DFT results

transition state for gas-phase ligand exchange between HfI4 and Si2H6 to give HfHI3 and SiH3SiH2I, on the singlet potential energy surface | ωB97X-D3(BJ) | magnitude of the imaginary frequency: 100 cm-1 | Hf-Si distance (additional bond between the two reactants): 2.80 Å | Hf-Si Mayer bond order (additional bond between the two reactants): 0.35 | Hf-H distance (additional bond between the two reactants): 2.23 Å | Hf-H Mayer bond order (additional bond between the two reactants): 0.20 | total Hirshfeld charge on the first reactant's atoms: -0.04 e
hydrolytic Si–O scission in aqueous acid (H3O⁺) of the Si(OH)3-OGe(OH)3 cluster representing the oxide of SiGe, 3 additional explicit H₂O, etchant at 1 mol L⁻¹, associative reaction path | ωB97M-V/SMD//B3LYP-D4 (remark: this method missed its lab check; probably too high, as the hydronium must stay beside the bond) | gas-phase electronic part of the Gibbs energy barrier at 25 °C: -39.1 kJ/mol | continuum solvation part of the Gibbs energy barrier at 25 °C: 33.7 kJ/mol | zero-point part of the Gibbs energy barrier at 25 °C: 21.5 kJ/mol | thermal enthalpy part of the Gibbs energy barrier at 25 °C: -8.4 kJ/mol | entropic (-TΔS) part of the Gibbs energy barrier at 25 °C: 75.3 kJ/mol
Mg3Pt2Al (#227), DFT-r2SCAN optimised crystal structure | r2SCAN with spin–orbit coupling | mean Fermi velocity: 5.74 ×10⁵ m/s
gaseous SiH2(iPr), name: dihydrido(isopropyl)silicon | binary-encounter-Bethe (BEB) theory on Hartree-Fock orbitals with an ωB97M-V threshold (remark: not checked against measurements) | peak total electron-impact ionization cross section: 12.3 Å² | electron energy at the peak of the ionization cross section: 68 eV
adlayer of NH on the Si-terminated (10-12) surface of NbSi2, surface cell area 1.53 nm² | optB88-vdW//rev-vdW-DF2 (remark: not checked against measurements; the surface itself rearranges) | mean formation energy per adsorbate (2.0 per nm², against NH3(g) and H2(g)): -1.07 eV | mean formation energy per adsorbate (3.9 per nm², against NH3(g) and H2(g)): -0.96 eV | mean formation energy per adsorbate (5.9 per nm², against NH3(g) and H2(g)): -0.81 eV | mean formation energy per adsorbate (7.8 per nm², against NH3(g) and H2(g)): -0.75 eV | mean formation energy per adsorbate (9.8 per nm², against NH3(g) and H2(g)): -0.71 eV | mean formation energy per adsorbate (13.7 per nm², against NH3(g) and H2(g)): -0.61 eV
hydrogenated amorphous carbon (a-C:H) with 36% H (modelled as C96H54), reaction C=C + H2O → C(OH)-CH of one molecule with one C=C bond, at one 1.34 Å bond picked for a low transition state, with the attacked C bonded to 3 C, and the double bond's other C to 1 H and 2 C at angles of 116° and 128° to the bond | PBE0-D3(BJ) on r2SCAN+rVV10 geometries (remark: the same calculation in r2SCAN+rVV10 missed its lab check on reaction energies; the glass is a bond-switching model) | reaction energy (from the free gas and the empty glass, negative if favourable): -0.49 eV
a bilayer of WSSe (S-W-Se from the bottom) on MoSSe (Se-Mo-S from the bottom) in AbA BaB stacking, sites lettered from the bottom, anions in capitals, strained to a common lattice | optB86b-vdW (remark: not checked against measurements) | electrostatic potential step (vacuum above minus below): 14.4 mV | interlayer shear mode of rigid layers: 17.0 cm-1 | interlayer breathing mode of rigid layers: 31.5 cm-1
amorphous In-Ga-Zn oxide (In:Ga:Zn = 1:3:2), O atom (bonded to 2 Ga and 1 Zn; 3.20 Å from the defect) at interstitial H (charge -1; as H on metal; nearest metals Zn at 1.6 Å, Ga at 1.8 Å, Zn at 2.8 Å, Zn at 2.9 Å and Ga at 2.9 Å) | r2SCAN (remark: not checked against measurements; a learned potential made the glass; usually not the lowest form at this charge; without the cell's charged background, about 0.2 eV higher per unit of positive charge; with the core hole its sign may differ) | initial-state O 1s binding-energy shift (relative to its element's mean in the defect-free film): 0.12 eV | initial-state O 1s binding-energy shift (relative to the same atom without the defect): 0.16 eV